Within r²SCAN, GaReO₅ (I-4, #82) is found to have an average surface energy γ_avg of the Wulff particle of 0.27 J m⁻², a fraction of the Wulff shape covered by the predominant {hkl} family of 69 %, a degree of flatness of the equilibrium particle shape of 1.29, an elongation of the equilibrium crystal shape of 1, an ECS sphericity of 0.90 and a formation energy of a 5 nm nanoparticle of -1.710 eV atom⁻¹.
Ba₂Hg₅In (Pmmn, #59) was studied in r²SCAN, where its formation energy per atom equals -0.49 eV atom⁻¹.